Simulation summary

Calculations on the band of the antisymmetric Si-F stretch of F bonded to Si (one mode per cell) on a-SiO2 surface at a coverage of 4.1 F atoms per nm² (1.5 nm² cell) with rev-vdW-DF2 (remark: not checked against measurements; one small patch, and a learned potential made the glass) yield an IR intensity per cell from the dynamic dipole normal to the surface of 75 km/mol. With PBEsol, we obtain for the band of the antisymmetric Si-H stretch of SiH3 bonded to Ge (one mode per cell) at the reacting site after the step SiH4(g) → SiH3* + H* (at two bonded surface atoms (bare Ge and bare Ge)) on otherwise H-passivated (110) surface of Si (1.3 nm² cell) (remark: not checked against measurements; the product may have lower forms; rough, from few k-points) an infrared intensity per cell, sum of the two in-plane polarizations of 160 km/mol. With r²SCAN+rVV10, we obtain for the band of the bend of GeH bonded to Ge and two Si (mixed with the bend of GeH bonded to three Si; 2 modes per cell) at the reacting site before the step Si-H* + MoO2Cl2 → Si-MoO2Cl* + HCl on dimerized 2×1 (100) surface of Si0.5Ge0.5 with one hydrogen atom chemisorbed on each dimer atom (1.2 nm² cell) (remark: not checked against measurements; this method's intensities are noisy on Si and Ge, and weak ones by twofold or more; one random arrangement of the alloy) an IR intensity per cell from the dynamic dipole normal to the surface of 0.0 km/mol. Calculations on the band of the bend of NH bonded to two Si (mixed with the wag of NH2 bonded to Si; torsion of NH2 bonded to Si; the 3rd highest in wavenumber of 3 such; one mode per cell) at the reacting site after the step Mo(CO)6 → Mo(CO)5* + CO on (0001) face of beta-Si3N4 carrying 6.0 NH2 sites and 6.0 NH sites per nm² (1.5 nm² cell) with r²SCAN+rVV10 (remark: not checked against measurements; the product may have lower forms) yield an IR intensity per cell from the dynamic dipole normal to the surface of 3.7 km/mol. With PBEsol, we obtain for the band of the bend of H bonded to two Si (mixed with the bend of SiH bonded to two Ge; the higher in wavenumber of 2 such; one mode per cell) at the reacting site after the step Cl* + H* → HCl(g) (with both atoms from the first of two neighbouring top atoms that aren't dimerised (SiH-Cl and SiH-H); each site atom also has an outer H) on otherwise H-covered Ge(001)-2×1, with its top layer of Si (2.6 nm² cell) (remark: not checked against measurements; the product may have lower forms; rough, from few k-points) an infrared intensity per cell, sum of the two in-plane polarizations of 0.6 km/mol. With PBEsol, we obtain for the band of the wag of H bonded to two Ga (mixed with the bend of GaH bonded to three N; one mode per cell) at the reacting site after the step H2(g) → H* + H* (at an adatom and the nearest rest atom (bare Ga and bare Ga)) on clean GaN(0001)-2×2 with Ga adatoms (1.0 nm² cell) (remark: not checked against measurements; the product may have lower forms; less sure, as it couples to atoms that were held; rough, from few k-points) an infrared intensity per cell, sum of the two in-plane polarizations of 31 km/mol. Calculations on the band of the O-H stretch of hydrogen-bonded OH bonded to two Hf (the lower in wavenumber of 2 such; one mode per cell) at the reacting site after the step O-H* + SiMe3(NMe2) → O-SiMe3* + HNMe2 on hydroxylated (001) face of monoclinic-phase HfO2 with bridge-bonded OH at an areal density of 7.6 nm⁻² (1.1 nm² cell) with r²SCAN+rVV10 (remark: not checked against measurements; the product may have lower forms) yield an IR intensity per cell from the dynamic dipole normal to the surface of 5.3 km/mol. With r²SCAN+rVV10, we obtain for the band of the Al-O stretch of OH bonded to two Al and Hf (mixed with the motion of the slab's own bonds; bend of OH bonded to two Al; the lower in wavenumber of 2 such; one mode per cell) at the reacting site after the step O-H* + O-HfCl3* → (O)2HfCl2* + HCl (earlier: HfCl4 binds at O-H and loses Cl as HCl) on hydroxyl-covered (0001) face of alpha-Al2O3 with 15.3 bridged OH groups/nm² (1.4 nm² cell) (remark: not checked against measurements; the product may have lower forms; less sure, as it couples to atoms that were held) an IR intensity per cell from the dynamic dipole normal to the surface of 28 km/mol.